DFT results

According to r²SCAN+rVV10, GaInZnSe4 [I-4, No. 82] has a formation energy from the elements of -0.75 eV atom⁻¹.
According to PBEsol, chalcopyrite CaGeN2 has a calculated minimum direct energy gap of 2.76 eV.
At the r2SCAN level, SrBi2O6 [P-31m] shows a CBM effective mass of 0.43 m0.
At the HSE06 level, Ti2Lu3Na7O12 [P2, No. 3] shows a high-frequency dielectric constant ε∞ of 3.38, a frequency of the lowest Γ-point optical mode of 81 1/cm and a highest zone-centre phonon wavenumber with the longitudinal-optical (LO) correction of 673 1/cm.